compound & symmetry & system & functional & remark & result \\
\hline
Re adatom on a free-standing GaS monolayer containing a single top-layer S vacancy & - & landing site when arriving from above, periodic 63-atom sheet & r²SCAN+rVV10 & - & highest occupied eigenvalue aligned to the electrostatic vacuum potential on the atom's side -6.18 eV; LUMO energy relative to the vacuum level on the atom's side -4.24 eV \\
amorphous multicomponent oxide with In, Ga and Zn cations in a mole ratio of 1:4:1 & - & Ga atom (bonded to 4 O; 2.76 Å from the defect) at an O vacancy (charge +2; the missing O was bonded to 2 Ga and 1 Zn; nearest metals Ga at 2.1 Å, Ga at 2.4 Å, Ga at 2.8 Å, Ga at 3.0 Å and Zn at 3.2 Å) & HSE06 on r²SCAN geometries & such values missed their lab check; a learned potential made the glass & ⁷¹Ga quadrupolar coupling constant C_Q 14.3 MHz \\
T-phase (P4mm) PbTiO₃ (001) layer between two grounded Fe (001) contacts & - & TiO₂-terminated film of 17 cation planes, bcc Fe electrodes coherently strained to the film, sharp interfaces, monodomain & r²SCAN+rVV10 & not checked against measurements & principal strain ε_min of the electrode constrained to the film lattice (negative if compressive) -4.0 %; major principal strain imposed on the electrode to fit the film (positive in tension) -4.0 % \\
silicon (Si) & Fd3̄m & As interstitial at the 90° Shockley partial dislocation, Burgers vector 1/6⟨112⟩, line along ⟨110⟩, glide plane (111), core structure: glide set, with the double-period reconstruction, one defect per 15.4 Å of line & HSE06 on r²SCAN geometries & the same calculation in r2SCAN missed its lab check; the core shifts or is rebuilt, so it depends on the defects' spacing & dislocation binding energy for a Fermi level 0.09 eV above the valence band maximum, positive if attractive 2.36 eV; dislocation binding energy for a Fermi level 0.97 eV above the valence band maximum, positive if attractive 2.74 eV \\
cubic yttrium oxide & - & Ni_Y, yttrium site having 6 oxygen neighbours, mean distance 2.28 Å, excess of spin-up over spin-down worth 1 μB at charge -2 and 0 μB at charge -3, charge -2 relaxed to a metastable form & HISS & it has rearranged away from the named sites; a lower electronic state was found; such barriers missed their lab check, and real ones can be far lower & classical barrier for electron capture at charge state -2 (configuration-coordinate diagram) 0.21 eV; Eb (Marcus), electron capture, q = -2 0.20 eV \\
1T-SnS₂-monolayer-supported Sn5 cluster & - & most stable cluster geometry obtained, surface reaction not included & PBEsol & the same calculation in r2SCAN+rVV10 missed its lab check; the program warned about an electronic state & E_bind per atom, free-atom reference (positive = stable) 3.02 eV \\
bare Si0.5Ge0.5(100), with buckled dimers (p(2×2)) & - & C atom (bonded to H and 2 O) of intact adsorbed HCOOH, coverage 0.82 per nm² & r²SCAN+rVV10 & one random arrangement of the alloy & length of the C–H bond 1.09 Å; shortest C–O bond length 1.25 Å; largest bond length d(C–O) 1.28 Å; height relative to the topmost heavy atom of the surface before adsorption 2.1 Å \\
Rh(hfac)(CO)2 adsorbed on Rh(211) precovered with 5.6 CO per nm² & - & 1.78 nm² cell, hfac: hexafluoroacetylacetonate & optB88-vdW//rev-vdW-DF2 & the same calculation in rev-vdW-DF2 missed its lab check on clean surfaces; it binds differently on the clean surface & coverage-induced change in adsorption energy from the clean surface (positive if weaker) 1.37 eV \\
4H-silicon carbide & - & Cd_Si, 4H, Si(h) site, charge state +1, 3 unpaired electrons, free-carrier scattering neglected, defect concentration 1×10²⁰ cm⁻³ & r²SCAN + T-matrix and Boltzmann transport & this method missed its lab check on dopants that give free carriers; the defect's scattering is probably a little low; leaves out scattering by the defect's spin or reorientation & lattice thermal conductivity perpendicular to the c axis at 300 K 162 W/mK; c-axis lattice thermal conductivity κL at 300 K 143 W/mK \\
gaseous Si(vinyl)F2 & - & name: difluoro(vinyl)silicon & binary-encounter-Bethe (BEB) theory on G0W0 levels//ωB97X-D3(BJ) & not checked against measurements & electron-impact total ionization cross section (TICS) at 70 eV 9.63 Å²; electron-impact total ionization cross section (TICS) at 100 eV 9.70 Å²; electron-impact total ionization cross section (TICS) at 200 eV 8.12 Å²; electron-impact total ionization cross section (TICS) at 500 eV 4.99 Å²; electron-impact total ionization cross section (TICS) at 1000 eV 3.09 Å² \\
monoclinic HfO2 & P21/c & Ba on Hf's site next to Nb on Hf's site, in its lowest form at each charge & HSE06 & it may have changed its form; not checked against measurements & formation enthalpy change of the defect in charge state -1 with -2% equibiaxial strain in the (001) plane, Fermi energy at the valence-band edge 624 meV \\
a-SiOₓ with x = 1.75 and one extra La atom & - & mean over the most stable site of each cell & r²SCAN & not checked against measurements; the glass is a bond-switching model & transition level ε(+3/+1) measured from the VBM 1.00 eV; transition level ε(+1/0) measured from the VBM 3.62 eV \\
reaction Pt(CH3)2(CO)2* → Pt(CH2)(CH3)(CO)2* + H* on Si-terminated PtSi(011) (axes b < a < c) precovered with 3.8 N(CH3)2 per nm² & - & 1.58 nm² surface supercell & RPBE//rev-vdW-DF2 & the reactant is unbound in this method, so this means little & activation energy (Ea) relative to the adsorbed reactant state 1.16 eV \\
aqueous cleavage of the Si-C bond of SiF₃-CH₂Cl (a cluster model of a low-k film, as made or after a plasma) by water & - & associative route in pure H₂O, 3 explicit waters in addition to the reactants & PBE0-D3(BJ)/SMD//B3LYP-D4 & this method missed its lab check; in ωB97M-V/SMD it lies below a neighboring minimum, so is no barrier from that side & Gibbs free energy change from the isolated reactants to the second transition state (hydrogen transfer) at 25 °C 11.8 kJ/mol \\
gold (Au) & Fm3̄m & Co_Au at the 60° 1/2⟨110⟩ dislocation, b = 1/2⟨110⟩, line direction ⟨110⟩, slip plane (111), defect spacing of 8.7 Å along the line & PBEsol & - & distance between Co and its closest neighboring atom at the core 2.67 Å; Löwdin charge on Co at the dislocation core 0.25 e; Hirshfeld μ(Co), core site 1.71 Bohr magnetons; distance of the lowest-energy site from the dislocation core centre 5.8 Å; excess Voronoi volume of the lowest-energy site, evaluated in the undecorated dislocation core -1.2 % \\
amorphous multicomponent oxide with In, Ga and Zn cations in a mole ratio of 1:1:4 & - & H atom (neighbours Zn at 1.58 Å (which has 3 O), Zn at 1.70 Å (4 O); nearest O at 2.24 and 2.53 Å) at an O vacancy with one H 4.2 Å away (charge -1; as H on metal; the missing O was bonded to 4 Zn; the metals nearest to the vacant site are Zn at 1.5 Å, Zn at 1.7 Å, In at 2.1 Å, Zn at 2.7 Å and Zn at 3.3 Å) & r²SCAN & such values missed their lab check, which had only other elements; a learned potential made the glass; it may ionize in a larger cell; metals trap two of the electrons, and in HSE06 such forms are almost never as stable as charge +1 & electric quadrupole coupling constant C_Q of the ²H nucleus 0.068 MHz; asymmetry parameter of the nuclear quadrupole interaction 0.53 \\
α-AlF₃(011̄2) at its sixfold-coordinated site & - & reaction Al(CH3)2* + F* → Al vacancy + AlF(CH3)2(g) at a top Al atom (originally bonded to 6 F), surface unit cell of 1.92 nm² & ωB97M-V//r²SCAN+rVV10 & not checked against measurements & energy required for desorption of the etch product 4.03 eV \\
wurtzite aluminum nitride & P6₃mc & S_N–Sc_Al center, most stable geometry for each charge state & DD-r²SCAN & not checked against measurements & transition level ε(+1/0) measured from the VBM 5.44 eV; rate of change with pressure of ET − EV for the (+1/0) level 8 meV/GPa; pressure derivative of the (+1/0) level depth below the conduction-band minimum 36 meV/GPa \\
β-Ga2O3 & C2/m & Hf on Ga's site next to interstitial H, charge 0, on the Ga site with 6 O at 1.94 to 2.07 Å, atom: O with 2 Ga at 1.86 to 1.87 Å and 1 Hf at 2.05 Å, 2.1 Å from the defect & HSE06 ΔSCF on r²SCAN geometries & such values missed their lab check & ΔEB(O 1s) relative to the same site in the perfect lattice 0.27 eV; O 1s core-level binding energy shift relative to the average over O sites in the perfect crystal 0.40 eV \\
gas-phase proton-transfer reaction MoO(CH₃O)Cl₃ + CH₃OH → MoO(CH₃O)₂Cl₂ + HCl & - & - & ωB97M-V//ωB97X-D3(BJ) & this method missed its lab check on activation energies & activation enthalpy ΔH‡ at 298 K for the singlet pathway from isolated reactants -4.3 kJ/mol \\
HfZrO4 & Pc & W on Hf's site next to a vacancy of Zr, polar orthorhombic phase, Hf and Zr in alternate (001) planes, charge -1, spin 1/2, about C1 symmetry, nucleus: Hf with 7 O at 2.01 to 2.29 Å, 2.12 Å from the atom with the most spin & HSE06 & this charge is never the stable one; the isotropic part lacks core polarization & isotropic hyperfine coupling constant of ¹⁷⁷Hf -22.6 MHz; ¹⁷⁷Hf anisotropic hyperfine parameter b (A∥ = a + 2b) -0.68 MHz \\
amorphous InZnO_x (In/Zn = 5/1) & - & O atom (bonded to 3 In and 1 Zn; 3.84 Å from the defect) at two interstitial H from a split H2 (charge 0; as one H on metal and a hydroxyl; the metals nearest to either H are In at 1.8 Å, Zn at 2.3 Å, Zn at 2.4 Å, In at 2.8 Å and In at 2.8 Å) & r²SCAN & such values missed their lab check; a learned potential made the glass; the sign means little, as η is near 1 & C_Q (e²qQ/h) of ¹⁷O 4.16 MHz; asymmetry parameter of the nuclear quadrupole interaction 0.95 \\
Cl_O defect in a-In-Zn-O (In/Zn = 1/5) & - & mean over sites, EF = E_CBM, vs. ½Cl₂ and ½O₂ & DD-PBE0 & a learned potential made the glass; not checked against measurements; the sites that gave a value needn't be typical; some sites trap no further electrons; some of its traps are shallow in r2SCAN, and may ionise in a larger cell & defect formation energy E^f[X^q] for q = -1 3.06 eV \\
bare rutile SnO2(110) & - & ordered monolayer of the sulfonic acid C8H18O3S (R-SO3H → RSO3* + H*, R = octyl, H* on a surface anion) & optB88-vdW on rev-vdW-DF2 geometries & not checked against measurements; sensitive to the slab's thickness; a small difference, which magnifies errors & grafting energy per additional molecule between grafting densities of 2.33 and 3.11 nm⁻² (negative = favourable) -2.7 eV \\